Simulation summary

PBEsol run on (101)-oriented alpha-cristobalite SiO2 with 4.9 Q3 Si-OH surface sites per nm², band of the O-H stretch of hydrogen-bonded OH bonded to Si (one mode per cell) at the reacting site before the step Hf-O-H* + Ti(OMe)4 → Hf-O-Ti(OMe)3* + MeOH (earlier: HfCl4 binds at O-H and loses Cl as HCl, then H2O replaces the grafted group's Cl with OH, releasing HCl (three times)), 1.6 nm² per periodic cell (remark: not checked against measurements; rough, from few k-points) finished: absolute IR intensity A per cell (E ∥ surface, both directions summed) = 1700 km/mol